Computed values

With DFT (r2SCAN), we obtain for Ti2GaGe3 (#38) a volume of 15.9 Å³ per atom.

With r²SCAN+D4, we obtain for WMo3Se8 (#187) a volume of 21.1 Å³ per atom.

Calculations on LaMg6Ge2 (C2/m) with DFT (r2SCAN) yield a volume of 22.6 Å³ per atom.

With DFT (r2SCAN), we obtain for TiGe (#62) a volume of 15.9 Å³ per atom.

Calculations on Cu3Si (P63/mmc) with DFT (r2SCAN) yield a volume of 11.6 Å³ per atom.

With DFT (r2SCAN), we obtain for CaO2 (#139) a volume of 12.0 Å³ per atom.

Calculations on Lu3Rh2In3 (#189) with DFT (r2SCAN) yield a volume of 21.5 Å³ per atom.

With DFT (r2SCAN), we obtain for Mn2FeAl3 (P4/mmm) (no spin) a volume of 11.9 Å³ per atom.